DFT results

InMe3 adsorbed on fluorinated monoclinic HfO2(-111), with 18.3 F per nm², coverage 0.76 per nm², reacted: split into InC2H6 (on F) and CH3 (on Hf), 1 In-C bond opened by r2SCAN+rVV10 (remark: not checked against measurements; the surface is metastable, as it has a lower form; other products may be lower) -> reactive adsorption energy from the gas (negative if exothermic) -1.41 eV
initially clean Cu(111) after adsorption of 4.6 F atoms per nm², reaction HF(g) → F(surface) + 1/2 H2(g), 0.66 nm² slab cell by r2SCAN+rVV10 (remark: this method missed its lab check) -> mean reaction energy (from zero up to this coverage) -0.37 eV
(Ga + Ta)-doped rutile TiO2 (8-f.u. cell, Ti sites substituted with 1 Ga and 1 Ta), most stable ordering identified (Cm), optimized at zero stress by r2SCAN+rVV10 (remark: not checked against measurements) -> effective coordination number of Ga 6, largest displacement of Ga from its ideal site 0.01 Å, mean bond length of Ta 1.976 Å, shortest bond of Ta 1.952 Å, effective coordination number of Ta 6, largest displacement of Ta from its ideal site 0.03 Å
La2RhIn8 [P4/mmm, No. 123], DFT-r2SCAN optimised crystal structure by r2SCAN with spin–orbit coupling + Boltzmann transport with a constant mean free path (remark: the same calculation in r2SCAN missed its lab check; so anisotropic that a polycrystal's value can lie far from the mean) -> apparent carrier density from the size of the mean Hall coefficient at 295 K 1.56 ×10²² cm⁻³, Hall mobility at 295 K per nm of mean free path 2.18 cm²/(V s)
gaseous POI2, name: diiodooxophosphorus by r2SCAN-D4//ωB97X-D3(BJ) (remark: not checked against measurements) -> vertical ionization energy 8.94 eV, adiabatic ionization energy 8.29 eV, vertical electron affinity 2.79 eV, adiabatic electron affinity 3.63 eV, anion vertical detachment energy 3.85 eV
thermal ALD of MoSi2 on Si-terminated tetragonal MoSi2(112) from MoF5, then SiH3N(CH3)2, doses: 10 Pa for 2 s then 100 Pa for 10 s, with 5 s purges by a mean-field microkinetic model on optB88-vdW//rev-vdW-DF2 (worse than guessing on published processes) (remark: this model missed its lab check; growth from the precursor alone may be false; saturation is unsure, as dense layers rebuild the surface; the window has gaps; a dose's limit may be the assumed depth at some temperatures; near this end, growth that counts as self-limited may still rise with the dose) -> highest temperature of the ALD window (scanned from 50 to 400 °C) 350 °C
clean Ru(0001) surface, reaction Ru(dmbd)(CO)3 → Ru(dmbd)(CO)2* + CO* (Ru(dmbd)(CO)3 = tricarbonyl(2,3-dimethylbutadiene)ruthenium) at a full inhibitor layer of 3-hexyne (bound by hexyne → C6H9* + ½ H2; 3.2 per nm²), in-plane cell area 1.57 nm² by r2SCAN+rVV10 -> reacting Ru-C distance at the transition state (shorter of two) 2.94 Å, reacting Ru-C distance at the transition state (longer of two) 3.17 Å
amorphous In-Ga-Zn oxide (In:Ga:Zn = 2:1:2), In atom (with a share of the trapped electrons; neighbours O at 2.11, 2.12, 2.14 and 2.31 Å; nearest metal Ga at 2.75 Å; 1.92 Å from the defect) at an O vacancy (charge 0; the missing O was bonded to 3 In and 1 Ga; nearest metals Ga at 1.6 Å, In at 1.9 Å, In at 2.4 Å, In at 2.4 Å and Ga at 3.5 Å) by LAK ΔSCF on r2SCAN geometries (remark: not checked against measurements; a learned potential made the glass) -> core-level In 3d binding-energy shift (relative to its element's mean in the defect-free film) -0.06 eV